Computed values

[HSE06 hybrid DFT] monoclinic ZrO₂ [P2₁/c], Cl substituting for O next to F substituting for O, charge +1, spin 1/2, on the O site with 3 Zr at a mean 2.09 Å and the O site with 3 Zr at a mean 2.09 Å, about C1 symmetry, nucleus: Zr with 7 O at 2.05 to 2.28 Å, 3.18 Å from the atom with the most spin (remark: hardly checked against measurements for such a metal; much of the isotropic part may be the PAW potential's error; the isotropic part is numerically unsure by about 3 MHz; the orbital term is left out, and may be large; the isotropic part lacks core polarization): isotropic ⁹¹Zr HFCC = 19.8 MHz
[r²SCAN on HSE06 geometries] HfZrO4 [Pc], N on O's site next to W on Hf's site, polar orthorhombic phase, Hf and Zr in alternate (001) planes, charge -1, spin 1, on the O site with 2 Hf and 2 Zr at a mean 2.19 Å, about C1 symmetry, nucleus: Zr with 6 O at 2.11 to 2.33 Å and 1 N at 2.18 Å, 3.35 Å from the atom with the most spin (remark: hardly checked against measurements for such a metal; the isotropic part is numerically unsure by about 3 MHz; the isotropic part lacks core polarization; in a test radical the isotropic part was over 25% off the all-electron value): isotropic ⁹¹Zr HFCC = -7.02 MHz
[PBEsol on HSE06 geometries] zircon (ZrSiO₄), F substituting for O next to P substituting for Si, charge +1, spin 1/2, about Cs symmetry, nucleus: Zr with 7 O at 2.11 to 2.27 Å and 1 F at 2.23 Å, 3.53 Å from the atom with the most spin (remark: this charge is never the stable one; the isotropic part is numerically unsure by about 3 MHz; the isotropic part lacks core polarization): isotropic ⁹¹Zr HFCC = -9.59 MHz